Computed values

formula & space group & functional & remark & computed band gap [eV] \\
\hline
CaLa$_{4}$Si$_{3}$O$_{13}$ & #147 & HSE & - & 6.39 \\
Ag2SiO3 & P212121 & DD-r²SCANH with spin-orbit coupling & - & 2.85 \\
Al3O7SmSr & No. 35 & r²SCAN & 4f levels left out & 4.96 \\
Sc$_{4}$O$_{4}$TeS$_{2}$ & #38 & HSE & - & 1.21 \\
Mg$_{2}$ZnS$_{3}$ & #9 & DD-r²SCANH with spin-orbit coupling & - & 5.03 \\
MgZn$_{2}$Se$_{3}$ & #9 & HSE & - & 2.73 \\
Na$_{3}$Cu$_{2}$FeO$_{6}$ & #12 & r²SCAN+U & - & 0.18 \\
CrF3 & R-3c & r²SCAN+U & - & 3.55 \\
LuMoO4 & C2/c & r²SCANh & - & 1.12 \\
UMg$_{3}$Ir$_{4}$ & #123 & r²SCAN & - & 0.00 \\
Sc$_{2}$BiSe & #194 & r²SCAN+rVV10 & - & 0.00 \\
Cd$_{3}$Al$_{2}$Ge$_{3}$O$_{12}$ garnet & - & r²SCAN & - & 3.08 \\
CdSb$_{2}$S$_{4}$ & #12 & HSE & - & 2.21 \\
Ag$_{4}$HfTe$_{4}$ & #121 & HSE & - & 2.29 \\
CdAl4P4Se & Cm & r²SCANh & - & 2.64 \\
Cs$_{2}$MnTe$_{2}$ & #72 & HSE & - & 3.04 \\